Formula & Symmetry & System & Theory & Remark & Volume per atom [A^3/atom] \\
\hline
MoW3Se7Te & P3m1 & - & rVV10 & - & 22.0 \\
Zr-Pt-Ni compound ZrPt$_2$Ni & I4/mmm & - & HSE06 & - & 15.2 \\
CrPd9Ag2 & P4/mmm & spins alternating (001) planes & PBEsol & doubtful: the cell isn't fully relaxed & 14.6 \\
BaSrNi$_2$Rh$_4$In$_8$ & P2/m & - & PBEsol & - & 21.2 \\